Calculated properties

When Sr2MgAl2 (space group Immm, #71) is calculated with DFT-r2SCAN, the zz component of the Sr electric-field-gradient tensor in its principal axis system is -3.09 ×10²¹ V/m², the Sr quadrupolar asymmetry parameter ηQ is 0.95, the absolute value of the nuclear quadrupole coupling constant of strontium is 22.8 MHz, the highest ν_NQR(Sr) is 3.50 MHz, the zz component of the Mg electric-field-gradient tensor in its principal axis system is 1.88 ×10²¹ V/m² and the Mg quadrupolar asymmetry parameter ηQ is 0.09.
We ran HSE06 + SOC on n-type carriers in Hf2Ru3Sb2 (space group R3m, #160) and found that its (PF/τ)_max (300 K) is 38 ×10¹⁰ W/(m K² s), its (PF/τ)_max (600 K) is 53 ×10¹⁰ W/(m K² s) and its (PF/τ)_max (900 K) is 57 ×10¹⁰ W/(m K² s).
We ran r²SCAN with HSE06 band edges on Pb on Bi's site in YBiO3 (space group R3c) (in the growth that favours it most) (remark: further charges may be stable) and found that its formation energy with the Fermi level at midgap is -0.24 eV.
We ran DFT-r2SCAN on CsV4S8 (space group C2, #5) and found that its zz component of the Cs electric-field-gradient tensor in its principal axis system is -9.63 ×10²¹ V/m², its Cs quadrupolar asymmetry parameter ηQ is 0.00, its absolute value of the nuclear quadrupole coupling constant of cesium is 0.799 MHz and its highest ν_NQR(Cs) is 0.171 MHz.
We ran r²SCAN with HSE06 band edges on substitutional calcium on the rubidium site (CaRb) in RbOH·H2O (space group Cmc21, #36) and found that its E(+1/0) - E_VBM is 5.99 eV.
When Ta5VIr2 (space group P-4m2, #115) is calculated with DFT-r2SCAN, the absolute value of the nuclear quadrupole coupling constant of iridium is 100 MHz and the highest ν_NQR(Ir) is 50.3 MHz.
We ran r²SCAN + SOC on full-Heusler Fe2TaGa and found that its Fe orbital moment for magnetization along the a axis is 0.049 μB.
We ran r²SCAN + SOC on La2MnRh2 (space group Immm, #71) and found that its orbital magnetic moment of manganese with spins along c is 0.015 μB and its m_orb(Mn) for M ∥ [0.93 1 0] is 0.007 μB.
We ran DFT-r2SCAN on Sc8Cu2Ga (space group C2/m, #12) and found that its absolute value of the nuclear quadrupole coupling constant of gallium is 8.71 MHz and its highest ν_NQR(Ga) is 4.86 MHz.
We ran r²SCAN + SOC on Hf2Co3Ni (space group R-3m, #166) and found that its Hf orbital moment for magnetization along the a axis is -0.029 μB and its Ni orbital moment for magnetization along the a axis is 0.019 μB.
We ran r²SCAN + SOC on NiPdPtCu (space group P4mm, #99) and found that its orbital magnetic moment of palladium with spins along c is 0.024 μB, its orbital magnetic moment of platinum with spins along c is 0.071 μB, its Ni orbital moment for magnetization along the a axis is 0.042 μB and its Pd orbital moment for magnetization along the a axis is 0.026 μB.
When MgCrPd14 (space group P4/mmm, #123) is calculated with r²SCAN + SOC, the MAE density is 0.018 MJ/m³ and the magnetocrystalline anisotropy energy is 0.027 meV per magnetic atom.
When Ni2VGa (space group I4/mmm) is calculated with r²SCAN + SOC, the orbital magnetic moment of vanadium with spins along c is 0.015 μB and the V orbital moment for magnetization along the a axis is 0.005 μB.
When Cu2In2TeS3 (space group C2, #5) is calculated with GW (G0W0 from r²SCAN), the calculated band gap is 0.90 eV.
When Cu(NO3)2 (space group P-1) is calculated with r²SCAN+rVV10, the 1D u_rms(Cu) at 0 K is 0.046 Å, the 1D u_rms(N) at 0 K is 0.053 Å and the 1D u_rms(O) at 0 K is 0.064 Å.
When CaPdAu6 (space group P4/mmm) is calculated with DFT-r2SCAN, the absolute value of the nuclear quadrupole coupling constant of palladium is 6.70 MHz and the highest ν_NQR(Pd) is 2.01 MHz.
We ran DFT-r2SCAN on VCr4Mn5 (space group P4/mmm) (remark: may be wrong, to judge by measurements) and found that its quadratic spin-wave dispersion coefficient is 6640 meV Å² and its exchange stiffness constant is 61 pJ/m.
We ran r²SCAN with HSE06 band edges on substitutional niobium on the molybdenum site (NbMo) in TmMoO4F (space group C2/m, #12) (at the chemical potential limit most favorable to the defect) (remark: further charges may be stable) and found that its ΔEf(q = 0) with the Fermi energy at the VBM is 2.92 eV and its ΔEf(q = -1) with the Fermi energy at the VBM is 4.50 eV.
When CoPd9Au2 (space group P4/mmm, #123) is calculated with r²SCAN + SOC, the orbital magnetic moment of cobalt with spins along c is 0.094 μB, the orbital magnetic moment of gold with spins along c is 0.012 μB and the Au orbital moment for magnetization along the a axis is 0.008 μB.
We ran DFT-r2SCAN on PtPb2 (space group I4/mcm, #140) and found that its zz component of the Pt electric-field-gradient tensor in its principal axis system is -13.5 ×10²¹ V/m², its Pt quadrupolar asymmetry parameter ηQ is 0.00 and its Pb quadrupolar asymmetry parameter ηQ is 0.49.
We ran GW (G0W0 from r²SCAN) on C6H4CuN5 (space group P-1, #2) and found that its calculated minimum vertical gap between the valence and conduction bands is 3.35 eV, its Z factor at the valence band edge is 0.65, its spectral weight of the quasiparticle peak at the CBM is 0.76, its calculated E_gap with SO coupling is 3.33 eV and its calculated smallest direct gap including spin–orbit coupling (SOC) is 3.34 eV.
When RhPd14Ag (space group Amm2, #38) is calculated with r²SCAN + SOC, the MAE density is 0.18 MJ/m³ and the magnetocrystalline anisotropy energy is 0.27 meV per magnetic atom.
When MgPd3Au (space group C2/c) is calculated with DFT-r2SCAN, the zz component of the Au electric-field-gradient tensor in its principal axis system is -8.99 ×10²¹ V/m² and the Au quadrupolar asymmetry parameter ηQ is 0.56.
When Au-197 Mossbauer data on BaCaAu (space group P21/c, #14) is calculated with DFT-r2SCAN, the electric quadrupole splitting at the gold nucleus is -0.97 mm/s, the zz component of the Au electric-field-gradient tensor in its principal axis system is -9.12 ×10²¹ V/m² and the Au quadrupolar asymmetry parameter ηQ is 0.16.
We ran r²SCAN with HSE06 band edges on substitutional tungsten on the vanadium site (W_V) in Sr2V2O7 (space group C2/m, #12) and found that its E_CBM - E(+1/0) is 0.92 eV.
We ran DFT-r2SCAN on IrAu3Zn4 (space group P4/mmm) and found that its zz component of the Ir electric-field-gradient tensor in its principal axis system is 6.37 ×10²¹ V/m², its Ir quadrupolar asymmetry parameter ηQ is 0.00, its absolute value of the nuclear quadrupole coupling constant of iridium is 126 MHz and its highest ν_NQR(Ir) is 62.9 MHz.
We ran r²SCAN with HSE06 band edges on substitutional silicon on the nitrogen site (SiN) in AlN (space group P42/mnm, #136) and found that its E_CBM - E(0/−1) is 2.08 eV.
We ran DFT-r2SCAN on Ca8ZnAl2 (space group C2/m) and found that its first-neighbor distance r(Ca–Al) is 3.16 Å and its first-neighbor distance r(Ca–Zn) is 3.18 Å.
When Sr2Pt2Bi (space group C2/c, #15) is calculated with r²SCAN+rVV10, the zz component of the Pt electric-field-gradient tensor in its principal axis system is 30.7 ×10²¹ V/m² and the Pt quadrupolar asymmetry parameter ηQ is 0.57.
When MgWPd6 (space group P4/mmm) is calculated with DFT-r2SCAN, the hyperbolic window width is 0.00 eV.
When MgV(CO3)2 (space group R-3, #148) is calculated with r²SCAN + SOC, the m_orb(V) for M ∥ [1 0.52 0.10] is -0.027 μB.
We ran DFT-r2SCAN on Sr2Au2Al3 (space group C2/m) and found that its zz component of the Au electric-field-gradient tensor in its principal axis system is -13.1 ×10²¹ V/m² and its Au quadrupolar asymmetry parameter ηQ is 0.76.